formula; symmetry; system; theory; remark; result; experiment
rhombohedral NaBiTi2O6; R3; -; PBEsol+U; doubtful; mean electron mass 1.17 m_e; -
tetragonal Mg2CdZn2S5; I-4m2; -; r2SCAN; -; calculated smallest direct gap 2.817 eV; -
tetragonal Ba6MgHg; I4/mmm; -; HSE03; -; bulk modulus 11 GPa; -
rhombohedral Sb2S2Se; R-3m; -; rev-vdW-DF2; -; mean electron mass 0.16 m_e; -
hcp Co; -; -; LDA; -; net moment 1.57 μB/atom; saturation moment per atom = 1.7 μB (hcp)
tetragonal MgNiC2; P4/nmm; -; r2SCAN; -; "density 4.326 g/cm³; mean distance to the nearest neighbour 1.731 Å; lattice constant a 3.345 Å; lattice constant c 7.344 Å; mean distance from the Mg site to its 5 nearest neighbours 2.344 Å"; -
trigonal ScGaN2; P-3m1; -; LDA; -; hole mass (harmonic mean over directions) 0.610 m_e; -
Ta2S5; C2/c; -; LDA; -; mean electron mass 0.23 m_e; -
Pu2O2Te; P-3m1; -; PBEsol; -; energy of formation -2.62 eV/atom; -
rhombohedral SrLu2HfO6; R-3; +2% biaxial strain in the (0001) plane; HSE06; -; mean electron mass 0.44 m_e; -
Sr2PtCoSi2; P-4m2; -; HSE06; -; density of states within about 0.2 eV of the Fermi level 0.253 states/eV per atom; -
cubic TiRuAl2; F-43m; +2.25% biaxial strain in the (111) plane, other dimensions held; HSE06; -; "mean distance to the nearest neighbour 2.628 Å; shortest distance from Ti to its first shell of neighbours 2.616 Å; longest distance from Ti to its first shell of neighbours 2.697 Å"; -